Calculated properties

In2AlNP2 [P3m1], neutral N-on-P antisite (next to 1 Al and 3 In), 24-atom cell by PBEsol => calculated gap between filled and empty levels 0.000 eV
Cd5S3Se2 [R3m] by PBEsol+D3 => calculated widest gap near the Fermi level 0.801 eV, calculated gap between filled and empty levels 0.801 eV
tetragonal GeSi₂C₂Sn(1 0 0) surface [#119], 5.3 Å film by r2SCAN => density of states within about 0.2 eV of the Fermi level 0.430 states/eV per atom
monoclinic Mg₂Zn₃O₅(1 0 0) surface [#12], 3.4 Å film by PBE => ionization potential 4.93 eV
tetragonal Hg₂In(1 0 0) surface [#139], 3.7 Å film by PBE+D3 => density of states within about 0.2 eV of the Fermi level 0.650 states/eV per atom
monoclinic Sc₂YAlSi₄O₁₄ [#5] by PBE => calculated band gap 4.18 eV
trigonal HfSeTe [#156], nanosheet, 5 layers by PBE (remark: doubtful: it includes the strain energy of another functional's geometry) => cleavage energy -0.06 J/m²
Na₂ReIBr₅, nanosheet by r2SCAN => ionization potential 6.70 eV
NiAs-type TiS by r2SCAN => formation energy -1.61 eV per atom [expt.: formation enthalpy -271.96 kJ/mol (NiAs type, 298 K)]
monoclinic Mg₃BeO₄ [#8] by PBE (remark: doubtful: the cell and its end members may not have kept one structure) => energy of mixing from BeO and MgO in the P63mc structure 105.7 meV/atom
trigonal Ta₂W₂CN₃ [#156], O dopant on a N site (O_{N}) (next to 6 W), 1 in 12 by PBEsol => density of states within about 0.4 eV of the Fermi level 0.269 states/eV per atom
ZrCuSiAs [P4/nmm], (100) surface, 3.6 Å film by optB88-vdW => density of states within about 0.2 eV of the Fermi level 0.643 states/eV per atom
rhombohedral GaBAsSb(11-20) surface [#160], 3.8 Å film by PET-MAD-S 1.6 (machine-learned potential) => surface energy 0.67 J/m²
InGa3S4 [P3m1], neutral In vacancy, 32-atom cell, from the pure elements by PET-OMat-S+D3(BJ) (machine-learned potential) => formation energy 3.22 eV
tetragonal HfTiGa₄ [#119], neutral Hf vacancy (V_{Hf}), 24-atom cell, from the pure elements by PET-OMAD-S (machine-learned potential) => formation energy 2.14 eV
LiBi [P4/mmm], (110) surface, 14.2 Å film by optB86b-vdW (remark: doubtful: it includes the strain energy of another functional's geometry) => surface energy 0.55 J/m²